Calculated properties

InSb-IV (space group Cmcm), (010) surface, ending in In2Sb2 over InSb; r2SCAN+rVV10; surface energy σ 0.44 J/m2
LaZn2Al (space group Cmcm), (010) surface, ending in La over 2 Zn; r2SCAN; surface energy σ 1.11 J/m2
(112̄)-oriented K₄(H₆TeO₆)(P₄O₁₂)·2H₂O surface (space group C2/c), terminated by H (out of H₂O₃), with O (out of K₂HO₂), O, H, K₂HO (out of K₂HO₂), KO₂P, HO₃ (out of H₂O₃) and P beneath; r2SCAN; surface energy σ 0.25 J/m2
(021)-oriented F₈Mg₂Pd surface (space group C2/m), F-terminated, with MgF₂ beneath; r2SCAN; surface energy σ 0.45 J/m2
C10H8CdClN3O2 (space group P-1), (100) surface, ending in half a plane of H over H; r2SCAN+rVV10; surface energy σ 0.13 J/m2
(102)-oriented Bi₂ClErO₄ surface (space group P4/mmm), O-terminated, with O and Bi beneath; r2SCAN; surface energy σ 0.61 J/m2
(011̄2)-oriented NASICON-type BaO₂₄P₆Zr₄ surface, P-terminated, with O beneath; r2SCAN; surface energy σ 1.55 J/m2
(001)-oriented Ga₁₀La₂Ni surface (space group I4/mmm), terminated by half a layer of Ga, with Ga and La beneath; r2SCAN; surface energy σ 1.26 J/m2
trimanganese bis(orthophosphate) (space group P2₁/c), (104̄) facet, O-terminated, with O beneath; r2SCAN+U; surface energy σ 0.61 J/m2
(100)-oriented AlGe₃Y₂ surface (space group Pnma), terminated by half a layer of Y, with half a layer of Ge, half a layer of Y and Ge beneath; r2SCAN; surface energy σ 0.94 J/m2
Ba3Sn2O7 (space group I4/mmm), (100) surface, ending in Ba3Sn2O7 over Ba3Sn2O7; r2SCAN; surface energy σ 1.07 J/m2
(112)-oriented CuPSiZr surface (space group P4/nmm), P-terminated, with Zr beneath; r2SCAN; surface energy σ 1.55 J/m2
(010)-oriented As₂CdSr₂ surface (space group Cmc2₁), Sr-terminated, with As and Cd beneath; r2SCAN+rVV10; surface energy σ 0.89 J/m2
cubic La2O3 (space group Ia-3), (201) surface, ending in O (out of 3 O) over La, La, 2 O, 2 O (out of 3 O) and O; r2SCAN; surface energy σ 1.18 J/m2
HfVO4 (space group I41md), (100) surface, ending in O over O and Hf2V2O4; r2SCAN+U; surface energy σ 0.62 J/m2
(001)-oriented GaIrSr surface (space group P4/nmm), Sr-terminated, with Ga beneath; r2SCAN; surface energy σ 0.28 J/m2
Na2Cu2Si4O11 (space group P-1), (010) surface, ending in Na over O and Si; r2SCAN; surface energy σ 0.75 J/m2
(001)-oriented InMg surface (space group P4/mmm), terminated by half a layer of In, with Mg beneath; r2SCAN; surface energy σ 0.92 J/m2
Ba3Mg2Sb4 (space group C2/m), (11-2) surface, ending in Mg over Sb; r2SCAN+rVV10; surface energy σ 0.61 J/m2
(001)-oriented AgSeY₂ surface (space group Cmcm), AgSeY2-terminated, with AgSeY2 beneath; r2SCAN; surface energy σ 1.06 J/m2
Co4Ni3 (space group Immm), (017) surface, ending in Co4Ni3 over Co4Ni3; r2SCAN; surface energy σ 2.27 J/m2
(101̄0)-oriented hexagonal copper(II) sulphide surface, terminated by Cu (out of Cu₃S), with Cu₂S (out of Cu₃S) and 4 S beneath; r2SCAN; surface energy σ 0.48 J/m2
(010)-oriented tungsten aluminium boride MAB phase surface, Al-terminated, with W beneath; r2SCAN; surface energy σ 2.13 J/m2
Co5Ga (space group C2/m), (110) surface, ending in half a plane of Ga over Co; r2SCAN; surface energy σ 2.24 J/m2
Pt2Al3 (space group P-3m1), (10-10) surface, ending in half a plane of Al over PtAl; r2SCAN; surface energy σ 1.62 J/m2
(112)-oriented CCo₂PSc surface (space group Cmcm), Co-terminated, with P beneath; r2SCAN; surface energy σ 1.57 J/m2
(001)-oriented CsO₈P₂Ta surface (space group C2/m), terminated by half a layer of Cs, with O beneath; r2SCAN; surface energy σ 0.25 J/m2
(001)-oriented SeSiTh surface (space group I4/mmm), Se-terminated, with Th beneath; r2SCAN; surface energy σ 0.34 J/m2
(112̄0)-oriented Na₂O₁₁Ta₄ surface (space group R3̄c), terminated by 2 O (out of TaO₂), with half a layer of O, 2 Ta, 2 O, Ta (out of TaO₂) and 2 O beneath; r2SCAN; surface energy σ 1.03 J/m2
(101)-oriented manganese bismuth selenide surface (space group C2/m), Se-terminated, with Se and Se beneath; r2SCAN+rVV10; surface energy σ 0.50 J/m2
(100)-oriented CaBe2Ge2-type HoIr₂Si₂ surface, HoIr₂Si₂-terminated, with HoIr₂Si₂ beneath; r2SCAN; surface energy σ 1.89 J/m2
(100)-oriented copper(II) hexafluoroantimonate surface (space group P1̄), F-terminated, with F beneath; r2SCAN+rVV10; surface energy σ 0.26 J/m2